ωB97M-V without VV10//ωB97X-D3(BJ) predicts that gaseous P(NCO)3 (name: tris(isocyanato)phosphine) has a μ of 0.65 D.
r2SCAN with HSE06 band edges predicts that interstitial Cr in HfZrO4 (Cmmm) (remark: a lower state may be missing; such peaks were too low in GaN) has a luminescence peak if a centre of charge +2 captures a hole radiatively of 2.52 eV.
ωB97M-V//ωB97X-D3(BJ) gives the gas-phase ion-pair formation e⁻ + nBuOH → CH3CH2CH2CH2O⁺ (rearranged) + H⁻ + e⁻ (parent molecule: 1-butanol) (remark: not checked against measurements) an E$_{th}$ (thermochemical, 0 K) of 9.60 eV.
PBEsol on r2SCAN+rVV10 geometries gives a perovskite cell of 8 CaTiO$_{3}$ units with 3 of its titanium atoms replaced by hafnium (one quasi-random cell, stress-free, space group P1, pseudocubic axes a ≤ b ≤ c) (remark: not checked against measurements) an average calcium Born charge along a of 2.40 e, an average Z*$_{bb}$(Ca) of 2.46 e, a site-averaged BEC of Ca along c of 2.44 e, an average hafnium Born charge along a of 5.80 e, an average Z*$_{bb}$(Hf) of 6.34 e and a site-averaged BEC of Hf along c of 5.92 e.